{"formula": "PbFCl-type LaSF(001) covered by cubic KBr(100)", "xc": "r2SCAN+rVV10", "work of separation [J m⁻²]": 0.253, "minimum atom–atom distance between film and substrate [angstrom]": 3.20, "interface dipole barrier [eV]": -0.842}
{"formula": "Fm-3m Pt(110) on Im-3m W(110)", "xc": "r2SCAN+rVV10", "work of separation [J m⁻²]": 5.53, "minimum atom–atom distance between film and substrate [angstrom]": 2.56, "work function of Pt minus that of W [eV]": 0.510}
{"formula": "orthorhombic Rb2ZnCl4(001) covered by hexagonal NbSe2(0001)", "xc": "r2SCAN+rVV10", "remark": "this method failed a lab check: work of separation", "work of separation [J m⁻²]": 0.238}
{"formula": "chalcopyrite MgGeP2(110) covered by face-centered cubic Al(100)", "xc": "r2SCAN+rVV10", "remark": "this method failed a lab check: work of separation", "work of separation [J m⁻²]": 1.21}
{"formula": "cubic TiN(100) covered by tetragonal MnGa(001)", "xc": "r2SCAN+rVV10", "work of separation [J m⁻²]": 1.94, "minimum atom–atom distance between film and substrate [angstrom]": 2.04}
{"formula": "trigonal Ge2Sb2Te5(0001) covered by tetragonal GeO2(100)", "xc": "r2SCAN+rVV10", "work of separation [J m⁻²]": 0.269, "minimum atom–atom distance between film and substrate [angstrom]": 3.10, "interface dipole barrier [eV]": 1.04}
{"formula": "cubic TaN(100) covered by hexagonal MoP(10-10), fit 2", "xc": "r2SCAN+rVV10", "work of separation [J m⁻²]": 2.61, "minimum atom–atom distance between film and substrate [angstrom]": 2.42, "work function of MoP minus that of TaN [eV]": 2.24}
{"formula": "cubic La2Hf2O7(110) covered by monoclinic Ga2Se3(010)", "xc": "r2SCAN+rVV10", "work of separation [J m⁻²]": 0.759, "minimum atom–atom distance between film and substrate [angstrom]": 1.84, "interface dipole barrier [eV]": 1.21}
{"formula": "trigonal TiS2(0001) covered by tetragonal BaZrN2(001)", "xc": "r2SCAN+rVV10", "work of separation [J m⁻²]": 1.03, "minimum atom–atom distance between film and substrate [angstrom]": 3.20, "interface dipole barrier [eV]": -3.98}
{"formula": "Pn-3m Cu2O(110) on P42/mnm GeO2(110), fit 2", "xc": "r2SCAN+rVV10", "work of separation [J m⁻²]": 0.612, "minimum atom–atom distance between film and substrate [angstrom]": 1.82, "interface dipole barrier [eV]": -0.486}
{"formula": "B2 TmTl(110) covered by trigonal NiTe2(0001), fit 2", "xc": "r2SCAN+rVV10", "work of separation [J m⁻²]": 1.53, "minimum atom–atom distance between film and substrate [angstrom]": 2.91, "work function of NiTe2 minus that of TmTl [eV]": 0.778}
{"formula": "Cmc21 Si2N2O(110) on R-3c Al2O3(01-12)", "xc": "r2SCAN+rVV10", "work of separation [J m⁻²]": 3.25, "minimum atom–atom distance between film and substrate [angstrom]": 1.68, "interface dipole barrier [eV]": 0.815}
{"formula": "rhombohedral AlF3(11-20) covered by CaFe2O4-type SrY2O4(001)", "xc": "r2SCAN+rVV10", "work of separation [J m⁻²]": 1.58, "minimum atom–atom distance between film and substrate [angstrom]": 1.79, "interface dipole barrier [eV]": -2.91}
{"formula": "monoclinic ScTaO4(010) covered by tetragonal CuInSe2(101)", "xc": "r2SCAN+rVV10", "work of separation [J m⁻²]": 0.463, "minimum atom–atom distance between film and substrate [angstrom]": 2.31, "interface dipole barrier [eV]": 0.649}
{"formula": "tetragonal BaTiO3(100) covered by cubic ScPtSb(100)", "xc": "r2SCAN+rVV10", "work of separation [J m⁻²]": 1.44, "minimum atom–atom distance between film and substrate [angstrom]": 2.05, "interface dipole barrier [eV]": 0.0322}
{"formula": "P63/mmc TaS2(0001) on P63mc MoN(11-20)", "xc": "r2SCAN+rVV10", "work of separation [J m⁻²]": 1.75, "minimum atom–atom distance between film and substrate [angstrom]": 2.40, "work function of TaS2 minus that of MoN [eV]": 1.98}
{"formula": "anosovite-type Ta3N5(001) covered by orthorhombic Sc2S3(001)", "xc": "r2SCAN+rVV10", "work of separation [J m⁻²]": 1.36, "minimum atom–atom distance between film and substrate [angstrom]": 2.25, "interface dipole barrier [eV]": 0.474}
{"formula": "Pm-3m NbO(100) on P-6m2 WC(10-11), fit 4", "xc": "r2SCAN+rVV10", "work of separation [J m⁻²]": 4.48, "minimum atom–atom distance between film and substrate [angstrom]": 2.25, "work function of NbO minus that of WC [eV]": -1.09}
{"formula": "cubic LaAlO3(110) covered by orthorhombic LaRh(010)", "xc": "r2SCAN+rVV10", "remark": "this method failed a lab check: work of separation", "work of separation [J m⁻²]": 1.05}
{"formula": "monoclinic BiVO4(010) covered by hexagonal CuI(11-20)", "xc": "r2SCAN+rVV10", "work of separation [J m⁻²]": 0.463, "minimum atom–atom distance between film and substrate [angstrom]": 1.95, "interface dipole barrier [eV]": -0.292}
{"formula": "Fm-3m Al(111) on Fddd InOF(100)", "xc": "r2SCAN+rVV10", "remark": "this method failed a lab check: work of separation", "work of separation [J m⁻²]": 1.78}
{"formula": "cubic In2O3(110) covered by t-HfO2(100)", "xc": "r2SCAN+rVV10", "work of separation [J m⁻²]": 3.02, "minimum atom–atom distance between film and substrate [angstrom]": 2.07, "interface dipole barrier [eV]": -0.0680}
{"formula": "γ-Ca2GeO4(100) covered by hexagonal NbB2(11-20)", "xc": "r2SCAN+rVV10", "remark": "this method failed a lab check: work of separation", "work of separation [J m⁻²]": 1.44}
{"formula": "orthorhombic AlGaN2(010) [wurtzite (10-10)] covered by orthorhombic Mo2C(010)", "xc": "r2SCAN+rVV10", "remark": "this method failed a lab check: work of separation", "work of separation [J m⁻²]": 3.20}